Calculated properties

Compound  Space group  Case  Method  Remark  Result
MgSiO3  R3c  (11-20) surface, 7.3 Å film  GGA-PBEsol  doubtful: it includes the strain energy of another functional's geometry  surface formation energy 1.36 J m⁻²
ScInGe$_{2}$O$_{7}$  C2, monoclinic  -  MACE-MPA-0 (machine-learned potential)  -  atomic volume 13.2 Å^3/atom
AuCu3-type YSn$_{3}$  -  (1 1 1) face, 13.4 Å thin film  r²SCAN  -  work function φ 3.95 eV
In$_{3}$Ga$_{2}$P$_{3}$As$_{2}$  Cm, monoclinic  (0 1 0) face, 4.1 Å thin film  GGA-PBE  -  nearest-neighbor distance averaged over all atoms 2.413 Å; slab thickness d between the centres of the outermost atoms 2.983 Å; shortest interatomic contact 2.311 Å
Hg4Zn2S3Te3  Pm  -  GGA-PBE  doubtful: it includes the strain energy of another functional's geometry  ΔE$_{f}$ -0.27 eV per atom
CdZnGa$_{4}$O$_{8}$  F$\bar{4}$3m, cubic  -  GGA-PBEsol  -  lattice constant a 8.494 Å; D$_{calc}$ 6.338 g/cm3; nearest-neighbor distance averaged over all atoms 2.002 Å; average distance from Ga to its 6 nearest neighbors 2.007 Å
RuAl$_{2}$  I4/mmm, tetragonal  (1 0 0) face, 12.5 Å thin film  GGA-PBEsol  -  surface formation energy 2.71 J m⁻²
monoclinic caustic soda  P2$_{1}$/m, monoclinic  (0 1 0) face, 5.1 Å thin film  HSE06@PBE  -  theoretical lowest direct band-gap energy E$_{dir}$ 4.088 eV